Computed values

- AgCuGeSe3 (space group Cc), (010) surface, 12.1 Å film: PET-MAD-S 1.6 (machine-learned potential) γ_surf 0.33 J/m2
- TaPd5Al4 (space group P4/mmm), (101) surface, 5.8 Å film: DFT-PBEsol γ_surf 2.00 J/m2
- Ta4In (space group C2/m), (100) surface, 20.3 Å film: DFT-PBEsol γ_surf 3.44 J/m2
- Ba8Au2P (space group C2/m), (1 0 0) surface plane, 13.2 Å film: DFT (r2SCAN) (remark: doubtful: the cells may differ in a second way, such as a distortion that only some of them made, so their differences needn't come from the stated change) γ_surf 0.25 J/m2
- TiCuGeSi (space group P4/nmm), (1 0 0) surface plane, 10.8 Å film: hybrid DFT (HSE06) (remark: doubtful: it includes the strain energy of another functional's geometry) γ_surf 2.01 J/m2
- Ta5Nb2 (space group I4/mmm), (1 0 1) surface plane, 9.7 Å film: hybrid DFT (HSE06) (remark: doubtful: it includes the strain energy of another functional's geometry) γ_surf 2.65 J/m2
- Mn3Pt (space group Pm-3m), (3 1 1) surface plane, 4.3 Å film: hybrid DFT (HSE06) (remark: doubtful: it includes the strain energy of another functional's geometry) γ_surf 0.74 J/m2
- InAl2B2As5 (space group R3m), (11-20) surface plane, 5.7 Å film: HISS (remark: doubtful: it includes the strain energy of another functional's geometry) γ_surf 0.48 J/m2
- Sc4ZrRh (space group C2/m), (1 1 0) surface plane, 9.4 Å film: vdW-DF-cx (remark: doubtful: it includes the strain energy of another functional's geometry) γ_surf 1.84 J/m2
- Zr3RhPd2Al3 (space group P-62m), (10-10) surface plane, 12.4 Å film: BEEF-vdW (remark: doubtful: it includes the strain energy of another functional's geometry) γ_surf 1.90 J/m2
- fcc Pd, (1 1 1) surface plane, 8.9 Å film: DFT (r2SCAN) γ_surf 1.56 J/m2 [expt.: Pd (fcc, Fm-3m): mean surface energy = 2.1 J/m²]
- Cd3S2Se (space group P63mc), (10-10) surface, 7.3 Å film: DFT (LDA) (remark: doubtful: it includes the strain energy of another functional's geometry) γ_surf 0.41 J/m2